Calculated properties

Sc4LiCu2Zn in R-3m; PBEsol; elastic constant C33: 133.2 GPa; elastic constant C44: 30.99 GPa; Poisson's ratio (Hill average): 0.296; longitudinal speed of sound in a polycrystal: 5.255 km/s; transverse speed of sound in a polycrystal: 2.827 km/s; elastic Debye temperature: 361.8 K
Ti4CrMoPt2 in P4/mmm, in the unit cell of Ti4CrMoCo2; PBEsol; elastic constant C33: 431.5 GPa; elastic constant C44: 81.35 GPa; Poisson's ratio (Hill average): 0.364; longitudinal speed of sound in a polycrystal: 5.940 km/s; transverse speed of sound in a polycrystal: 2.747 km/s; elastic Debye temperature: 386.8 K
W4C3 in R-3m, on the lattice of V4C3; r2SCAN; elastic constant C33: 928.8 GPa; elastic constant C44: 302.4 GPa; Poisson's ratio (Hill average): 0.335; longitudinal speed of sound in a polycrystal: 7.205 km/s; transverse speed of sound in a polycrystal: 3.591 km/s; elastic Debye temperature: 562.2 K
PdPbF6 in R-3m; N12; elastic constant C33: 136.1 GPa; elastic constant C44: 22.57 GPa; Poisson's ratio (Hill average): 0.400; longitudinal speed of sound in a polycrystal: 3.396 km/s; transverse speed of sound in a polycrystal: 1.385 km/s; elastic Debye temperature: 196.8 K
Co5GaAl4 in P4/mmm; HSE06; elastic constant C33: 373.0 GPa; elastic constant C44: 159.8 GPa; Poisson's ratio (Hill average): 0.213; longitudinal speed of sound in a polycrystal: 7.529 km/s; transverse speed of sound in a polycrystal: 4.544 km/s; elastic Debye temperature: 669.4 K
Ti2Ir3Ru3 in P-3m1; HSE06; elastic constant C33: 505.6 GPa; elastic constant C44: 105.8 GPa; Poisson's ratio (Hill average): 0.305; longitudinal speed of sound in a polycrystal: 5.700 km/s; transverse speed of sound in a polycrystal: 3.019 km/s; elastic Debye temperature: 416.4 K
Al6MoO12 in R-3; PBEsol0; elastic constant C33: 394.0 GPa; elastic constant C44: 158.1 GPa; Poisson's ratio (Hill average): 0.279; longitudinal speed of sound in a polycrystal: 9.754 km/s; transverse speed of sound in a polycrystal: 5.404 km/s; elastic Debye temperature: 867.6 K
Cs2YScSe4 in P-3m1; HSE06; elastic constant C33: 78.85 GPa; elastic constant C44: 22.34 GPa; Poisson's ratio (Hill average): 0.250; longitudinal speed of sound in a polycrystal: 3.808 km/s; transverse speed of sound in a polycrystal: 2.200 km/s; elastic Debye temperature: 231.9 K
InGa2Al3As6 in P3m1; r2SCAN; elastic constant C33: 156.6 GPa; elastic constant C44: 33.60 GPa; Poisson's ratio (Hill average): 0.256; Vickers hardness (empirical estimate): 6.246 GPa; longitudinal speed of sound in a polycrystal: 5.252 km/s; transverse speed of sound in a polycrystal: 3.006 km/s
WC-type ZrSe; LDA; elastic constant C33: 268.1 GPa; elastic constant C44: 138.6 GPa; Poisson's ratio (Hill average): 0.246; longitudinal speed of sound in a polycrystal: 5.825 km/s; transverse speed of sound in a polycrystal: 3.379 km/s; elastic Debye temperature: 416.4 K
Ni5AgSe in P4/mmm; PBEsol; elastic constant C33: 222.4 GPa; elastic constant C44: 73.73 GPa; Poisson's ratio (Hill average): 0.363; longitudinal speed of sound in a polycrystal: 5.223 km/s; transverse speed of sound in a polycrystal: 2.422 km/s; elastic Debye temperature: 350.4 K
Ba4Pd4Li3AgZn4 in R3m; PBEsol; elastic constant C33: 55.94 GPa; elastic constant C44: 11.56 GPa; Poisson's ratio (Hill average): 0.331; longitudinal speed of sound in a polycrystal: 3.263 km/s; transverse speed of sound in a polycrystal: 1.641 km/s; elastic Debye temperature: 190.9 K